Calculated properties

[r2SCAN+U shifted to the HSE06 gap] MgFeScO4 (Imma): n∞ = 1.96, optical dielectric constant = 3.85, refractive index at 589 nm = 2.01, birefringence Δn at long wavelengths = 0.039, Δn at 589 nm = 0.043, νd = 26